Simulation summary

Se on the C site in 3C-silicon carbide (q = +1, 1 unpaired spin, defect density 1e20 cm⁻³, without phonon-carrier scattering) was studied in r2SCAN + T-matrix and Boltzmann transport (remark: this method missed its lab check on dopants that give free carriers; the defect's scattering is probably a little low; leaves out scattering by the defect's spin or reorientation; sensitive to a small gap between the defect's levels), where its average rate of phonon scattering by defects at 2 THz equals 0.52 ns⁻¹, its average rate of phonon scattering by defects at 3 THz equals 4.3 ns⁻¹, its average rate of phonon scattering by defects at 4 THz equals 38 ns⁻¹, its average rate of phonon scattering by defects at 6 THz equals 220 ns⁻¹, its average rate of phonon scattering by defects at 8 THz equals 92 ns⁻¹ and its average rate of phonon scattering by defects at 12 THz equals 97 ns⁻¹.